H-containing amorphous SiOCN (11 at.% H, simulated as Si40O40N18C10H14), reaction Si-O + HBr → Si-Br + H-O of one molecule with one Si-O bond, single typical site: bond length 1.62 Å, Si under attack with 3 O and 1 N neighbors, departing O with 2 Si neighbors and a bond angle of 120° by r2SCAN+rVV10 (remark: this method missed its lab check on reaction energies; the glass is a bond-switching model; the attacked bond doesn't fully break) => free energy of reaction (each gas at 1 bar, 25 °C) 2.16 eV, free energy of reaction (each gas at 1 bar, 400 °C) 2.75 eV, free energy of reaction (each gas at 1 bar, 900 °C) 3.50 eV
a-Ta2O5, reaction Ta-O + CH3OH → Ta-OCH3 + H-O of one molecule with one Ta-O bond, a single typical 2.03 Å bond between the attacked Ta (bound to 6 O) and the leaving O (bound to 3 Ta, angles to the bond 130° and 135°) by r2SCAN+rVV10 (remark: this method missed its lab check on reaction energies; a learned potential made the glass; other bonds change too; the search is unsure in glasses with a metal; the attacked bond doesn't fully break) => free energy of reaction (each gas at 1 bar, 25 °C) 1.71 eV, free energy of reaction (each gas at 1 bar, 400 °C) 2.49 eV, free energy of reaction (each gas at 1 bar, 900 °C) 3.49 eV
a-Si2N2O, reaction Si-N + H2S → Si-SH + H-N of one molecule with one Si-N bond, for one typical Si–N bond of length 1.69 Å, Si bound to 3 N and 1 O, departing N bound to 3 Si, Si–N–Si angles of 121° and 139° to this bond by r2SCAN+rVV10 (remark: this method missed its lab check on reaction energies; a learned potential made the glass; other bonds change too; the attacked bond doesn't fully break) => free energy of reaction (each gas at 1 bar, 25 °C) 2.67 eV, free energy of reaction (each gas at 1 bar, 400 °C) 3.38 eV, free energy of reaction (each gas at 1 bar, 900 °C) 4.31 eV
amorphous Si4O5N2, reaction Si-N + H2 → Si-H + H-N of one molecule with one Si-N bond, at one 1.84 Å bond picked for a low transition state and for a low product, with the attacked Si bonded to 3 O and 1 N, and the leaving N to 3 Si at angles of 110° and 142° to the bond by r2SCAN+rVV10 (remark: this method missed its lab check on reaction energies; a learned potential made the glass) => free energy of reaction (each gas at 1 bar, 25 °C) -0.89 eV, free energy of reaction (each gas at 1 bar, 400 °C) -0.40 eV, free energy of reaction (each gas at 1 bar, 900 °C) 0.26 eV